Calculated properties

(010)-oriented double perovskite La₂MnNiO₆ surface (#14), 10.8 Å thin film / DFT-r2SCAN / ionization potential 5.42 eV
(112̄0)-oriented Cs₂PtF₆ surface (#164), 9.3 Å thin film / DFT (LDA) / ionization potential 6.25 eV
Al2CO (I-42d), (110) surface, 4.7 Å film / DFT-HSE06 / ionization potential 5.28 eV
(110)-oriented NaBaHgBi surface (#216), 14.1 Å thin film / r2SCAN+SOC / ionization potential 3.20 eV
(010)-oriented AgHg₂InS₄ surface (#8), 6.2 Å thin film / DFT-PBEsol / ionization potential 5.43 eV
YFeF6 (Fm-3m), (110) surface, 8.7 Å film / HISS / ionization potential 8.91 eV
(110)-oriented monoclinic HfO₂ surface, 7.2 Å thin film / TM / ionization potential 6.07 eV
Pd₂Se₃, neutral Pd-on-Se antisite defect (3-fold site) in a sheet, periodic cell with 20 atoms / HLE16 / ionization potential 6.43 eV
HgSe, neutral Se vacancy in a sheet, 32-atom cell / DFT-r2SCAN (remark: doubtful) / ionization potential 5.45 eV
MoSTe (#44), ultrathin sheet, N = 2 layers / rev-vdW-DF2 / ionization potential 5.18 eV
(101)-oriented BaIn₂Te₄ surface (#125), 13.6 Å thin film / HSE12 / ionization potential 5.91 eV
(010)-oriented Pb₄SSeTe₂ surface (#8), 11.0 Å thin film / DFT-r2SCAN / ionization potential 4.74 eV
(010)-oriented ZnInGeAs₃ surface (#8), 4.1 Å thin film / DFT-HSE06 / ionization potential 5.52 eV
InSiTe₃, neutral vacant In site in a sheet, periodic cell with 30 atoms / HSEsol (remark: doubtful: the run may have ended in a false, metastable or unconverged electronic or spin state) / ionization potential 5.83 eV
(112̄0)-oriented Cd₄SnS₄Se surface (#160), 7.8 Å thin film / DFT-r2SCAN / ionization potential 5.06 eV
Ga₂TeSe (#12), ultrathin sheet, N = 2 layers / HSE12 / ionization potential 5.77 eV